DFT results

Calculations on monoclinic Mo3Ti5C2N2 in C2 with BEEF-vdW yield a density of states within about 0.4 eV of the Fermi energy of 0.686 states/eV per atom. Calculations on nickel substituting for iron (next to 8 Fe) in monoclinic Fe-Al compound Fe5Al in C2/m (substituted fraction x = 1/20) with GGA-PBEsol yield a density of states within about 0.4 eV of the Fermi energy of 1.054 states/eV per atom, a spin polarization near the Fermi level of -20.21 %, a net μ_spin per cell of 37.61 μ_B and a highest spin magnetic moment among all atomic sites of 2.229 μ_B. With SG4, we obtain for tetragonal ordered LaGa0.5Al3.5 in P4mm a density of states within about 0.4 eV of the Fermi energy of 0.448 states/eV per atom. With HSE, we obtain for hexagonal Ga3Pu (remark: not the ground state) a density of states within about 0.4 eV of the Fermi energy of 0.318 states/eV per atom, a spin polarization near the Fermi level of 10.34 % and a highest spin magnetic moment among all atomic sites of 4.747 μ_B. Calculations on antimony substituting for tungsten in D019 Ir3W (doped with 25% antimony) with HSE yield a density of states within about 0.4 eV of the Fermi energy of 0.420 states/eV per atom. Calculations on 1T-NbSe2 in P-3m1 with optB88-vdW yield a density of states within about 0.4 eV of the Fermi energy of 0.553 states/eV per atom. Calculations on palladium substituting for aluminum in β1-AlCu3 (doped with 25% palladium) with HSE yield a density of states within about 0.4 eV of the Fermi energy of 0.259 states/eV per atom. Calculations on hexagonal Sc5Ge3 (scandium germanide) in P63/mcm with HSE yield a density of states within about 0.4 eV of the Fermi energy of 0.419 states/eV per atom. Calculations on a neutral zinc vacancy defect in tetragonal V-Co-Zn compound V2Co2Zn in P4/mbm (cell size N_atoms = 30) with HSE12 yield a density of states within about 0.4 eV of the Fermi energy of 0.345 states/eV per atom. Calculations on a neutral chlorine-on-osmium antisite defect in a sheet of OsO2Cl2 (cell size N_atoms = 20) with GGA-PBEsol (remark: doubtful) yield a density of states within about 0.4 eV of the Fermi energy of 0.503 states/eV per atom. With r2SCAN+SOC, we obtain for As substituting for Si (site 2 of 4) in TiNi3Si8 in C2/m (1 in 24) a density of states within about 0.4 eV of the Fermi energy of 0.358 states/eV per atom. With optB88-vdW, we obtain for monoclinic IrNi2InB (iridium nickel indium boride) in P2/m a density of states within about 0.4 eV of the Fermi energy of 0.458 states/eV per atom. With optPBE-vdW, we obtain for tetragonal BaRh2GaAs (barium rhodium gallium arsenide) in I4mm a density of states within about 0.4 eV of the Fermi energy of 0.353 states/eV per atom. Calculations on Pd substituting for Sn in IrSn2 in Fm-3m (1 in 16) with GGA-PBEsol yield a density of states within about 0.4 eV of the Fermi energy of 0.473 states/eV per atom. Calculations on a neutral zinc vacancy defect (next to 3 Al and 9 Zn) in hexagonal Zn-Al compound Zn4Al3 in P63/m (cell size N_atoms = 28) with HSE yield a density of states within about 0.4 eV of the Fermi energy of 0.313 states/eV per atom. Calculations on TiVRu4Ni2 in Cmmm with WC yield a density of states within about 0.4 eV of the Fermi energy of 0.910 states/eV per atom.